r2SCAN+rVV10 run on K₂LiScCl₆ (space group I4/m, #87), (100)-oriented surface, 3.4-Å-thick slab finished: electron affinity (EA) = 4.2 eV
r2SCAN+SOC run on Ca₄CdAg₃ (space group Im-3m, #229) finished: mean density of states in a window of roughly ±0.4 eV centred on E_F = 0.669 states/eV per atom
PBEsol run on Ti₅Ge₃N (space group P6₃/mcm, #193), neutral N on the Ge site (NGe), 36-atom supercell, referenced to the pure elements finished: E_form = 1.2 eV
GAM run on CuAgAl2S2Te2 (space group P1) (remark: doubtful) finished: directional harmonic mean hole mass ⟨1/m_h*⟩⁻¹ = 0.511 m_0
TASK run on Fr2ThI6 (space group P-3m1) (remark: doubtful) finished: directional harmonic mean hole mass ⟨1/m_h*⟩⁻¹ = 1.409 m_0
r2SCAN run on ZrTaW₂C₄ (space group P2₁/m, #11), (100)-oriented surface, 11.9-Å-thick slab finished: mean nearest-neighbour distance = 2.096 Å, z_max − z_min of the slab's atomic positions = 10.89 Å, minimum interatomic distance = 1.931 Å
r2SCAN-L run on Hf₅ZrC₂N₄ (space group P-3m1, #164), neutral Hf vacancy (VHf) (site 2 of 3), 36-atom supercell, referenced to the pure elements (remark: doubtful: it includes the strain energy of another functional's geometry) finished: E_form = 1.6 eV
r2SCAN+rVV10 run on HfSe (space group I4₁md, #109), Pb replacing Hf (PbHf), substitution level 1/18 (remark: doubtful: it includes the strain energy of another functional's geometry) finished: ΔE_sub = 3.8 eV
r2SCAN run on KScTl₂I₆ (space group R3, #146), Te replacing I (TeI) (site 1 of 2), substitution level 1/18 finished: ΔE_sub = 2.0 eV
BEEF-vdW run on In₂Sb₄Se₄Te₅, ultrathin sheet (remark: doubtful) finished: E_vac − E_VBM = 5.4 eV
r2SCAN0 run on Mg₄SiGe (space group P4/mmm, #123) finished: alloy formation enthalpy from the Fm-3m parent compounds Mg₂Ge and Mg₂Si = 0.014 meV atom⁻¹
PET-OMat-S (machine-learned potential) run on Na3Ba3As2Bi (space group P-62m) finished: E_form = -0.8 eV per atom
r2SCAN+SOC run on V3Pd4 (space group P6/mmm), neutral V vacancy, 28-atom cell, Pd-rich (remark: doubtful: it includes the strain energy of another functional's geometry) finished: E_form = 1.1 eV
r2SCAN+SOC run on HfRhP (space group P31m, #157) finished: mean density of states in a window of roughly ±0.4 eV centred on E_F = 0.429 states/eV per atom
rMS-RPBEl run on Zr₃NbBi, film, in (001) orientation,, roughly 11 angstroms thick, using the ordered phase's crystallographic axes, outermost bismuth atoms replaced by arsenic finished: E_vac − E_F = 3.7 eV
mBEEF run on RhSn2 (space group I4/mcm) finished: mean density of states in a window of roughly ±0.4 eV centred on E_F = 0.362 states/eV per atom
PBEsol run on DyCu₄In (space group F-43m, #216) finished: unit cell dimension a = 7.128 Å
r2SCAN run on Y₅PdCu₄ (space group P4/mmm, #123), neutral Pd on the Cu site (PdCu) (site 2 of 2), 40-atom host supercell finished: mean density of states in a window of roughly ±0.4 eV centred on E_F = 0.637 states/eV per atom
HSE06 run on Y₅NiSe₄ (space group I4/m, #87), C replacing Se (CSe), substitution level 1/12 finished: mean density of states in a window of roughly ±0.4 eV centred on E_F = 0.383 states/eV per atom
HSE06 run on W₅Mo (space group P4/mmm, #123), vanadium replacing W (site 3 of 3), substitution level 1/20 finished: mean density of states in a window of roughly ±0.4 eV centred on E_F = 0.340 states/eV per atom
r2SCAN run on Nb2Cu (space group I4/mcm) finished: mean density of states in a window of roughly ±0.2 eV centred on E_F = 0.817 states/eV per atom
HSE06+D3(BJ) run on GaAlTeSe (space group P3m1, #156), neutral Te on the Se site (TeSe) (site 1 of 4), 48-atom host supercell finished: calculated largest energy gap near the Fermi level = 1.135 eV, calculated E_LUMO − E_HOMO = 1.135 eV
r2SCAN run on MgSnGe2O6 (space group R3) finished: calculated largest energy gap near the Fermi level = 3.521 eV, calculated E_LUMO − E_HOMO = 3.521 eV
PBEsol run on LiZn2GaSe4 (space group I-42m), Al substituting for Ga, 1 in 4 finished: ΔE_sub = -0.7 eV